Calculated properties

Compound & Symmetry & System & Method & Remark & Result & experimental value \\
\hline
orthorhombic LaYO3 & Pnma & - & DFT (r2SCAN) & - & formation energy -3.76 eV/atom & - \\
cadmium phosphide CdP2 & I4122, tetragonal & Se substitutional on P, growth conditions giving the lowest defect formation energy & r2SCAN with HSE06 band edges & - & formation energy with Fermi level at valence band top (charge +1) 0.57 eV; formation energy with Fermi level at valence band top (charge 0) 1.91 eV; formation energy with Fermi level at valence band top (charge -1) 3.70 eV & - \\
cesium rhenium oxide CsReO4 & Pnma, orthorhombic & (101)-oriented surface, O-terminated, with Cs beneath & DFT (r2SCAN) & - & outer atoms move out from slab middle (O) 0.11 Å & - \\
(110)-oriented 3C-SiC surface & F-43m, cubic & SiC-terminated, with SiC beneath & DFT (r2SCAN) & - & surface energy 3.19 J/m2 & SiC (hexagonal, P63mc): mean surface energy = 3 J/m² \\
V-Cr-Ir compound V8Cr2Ir & C2/m, monoclinic & (010)-oriented surface, V8Cr2Ir-terminated, with V8Cr2Ir beneath & DFT (r2SCAN) & - & surface energy 3.00 J/m2 & - \\
Y-Ga compound Y5Ga3 & P4/ncc, tetragonal & (101)-oriented surface, Y-terminated, with half a layer of Ga, Y and 2 Ga beneath & DFT (r2SCAN) & - & work function 3.37 eV & - \\
barium iridium silicide BaIr2Si9 & C2/c, monoclinic & (010)-oriented surface, terminated by half a layer of Si, with Ba beneath & DFT (r2SCAN) & - & outer atoms move out from slab middle (Si) 0.11 Å & - \\
KBePO4 & Pna21, orthorhombic & F substitutional on O, 4a site (0.01, 0.59, 0.01), most favorable growth conditions for the defect & r2SCAN with HSE06 band edges & - & formation energy with Fermi level in mid gap 1.12 eV & - \\
sodium beryllium oxide Na6Be8O11 & P-1, triclinic & - & DFT (r2SCAN) & - & formation energy -2.43 eV/atom & - \\
GaAl3N4 & P-43m & (210) surface, ending in Ga (out of GaAl) over half a plane of N, half a plane of Al and 2 N, from the bulk band edges & DFT (r2SCAN) & - & ionization energy 5.39 eV & - \\
cesium dysprosium zinc selenide CsDyZnSe3 & Cmcm, orthorhombic & (010)-oriented surface, Cs-terminated, with 2 Se beneath, from the bulk band edges & hybrid DFT (HSE06) & 4f levels left out & ionization energy 3.37 eV & - \\
gallium telluride Ga7Te10 & R32, rhombohedral & (01-12)-oriented surface, terminated by 2 Ga, with Te beneath, from the bulk band edges & hybrid DFT (HSE06) & - & electron affinity 3.51 eV & - \\
calcium tungsten oxide Ca3WO6 & R-3, rhombohedral & La substitutional on Ca & r2SCAN with HSE06 band edges & further charges may be stable & transition level above valence band (+1/0) 3.75 eV; transition level below conduction band (+1/0) 1.12 eV & - \\
(11-3)-oriented Zn2TeS surface & Cm, monoclinic & Zn2TeS-terminated, with Zn2TeS beneath & DFT (r2SCAN) & - & mean surface energy 0.35 J/m²; mean tensile surface stress averaged over directions 0.3 N/m & - \\
Ag2HgSiS4 & Pmn21, orthorhombic & Hg antisite on the Ag site & hybrid DFT (HSE06) & - & transition level above valence band (+1/0) 1.64 eV; transition level below conduction band (+1/0) 0.02 eV & - \\
scheelite-type CaWO4 & - & native Ca interstitial & r2SCAN with HSE06 band edges & further charges may be stable & zero phonon line (hole capture at charge +1) 3.86 eV; relaxation energy (hole capture at charge +1) 0.90 eV; emission peak if radiative (hole capture at charge +1) 2.96 eV; emission width at 300 K (hole capture at charge +1) 0.66 eV & - \\